triclinic Ta4Ti4Sc17C21 [P-1]; r2SCAN (remark: the magnetic order is undecided); net magnetic moment μ: 0.07 μB per atom
tetragonal CoNiN [P4/mmm]; r2SCAN; net magnetic moment μ: 0.00 μB per atom
MgNb2O6 [P-31m]; HSE06; net magnetic moment μ: 0.00 μB per atom
tetragonal RuMg2Sr4O4 [I4/mmm]; r²SCAN+rVV10; net magnetic moment μ: 0.00 μB per atom